Calculated properties

| crystal | symmetry | method | result | expt. |
|---|---|---|---|---|
| K2NiF4 | I4/mmm | GGA-PBEsol | lattice constant a 3.983 Å; lattice constant c 12.96 Å; density 3.437 g/cm³; mean distance to the nearest neighbour 2.169 Å; shortest distance from Ni to its first shell of neighbours 1.989 Å; longest distance from Ni to its first shell of neighbours 1.992 Å | a = 4.006, c = 13.076 Å (K2NiF4 type, 298 K) |
| Si3GeSn2 | Imm2, no. 44 | MS2 | hole mass (harmonic mean over directions) 0.153 m_e | - |